LDA gives PtCu₅ (C2/m, No. 12) (uniaxial [001] strain of +1%) a D(E) averaged from about 0.2 eV below to about 0.2 eV above E_F of 0.313 states/eV per atom.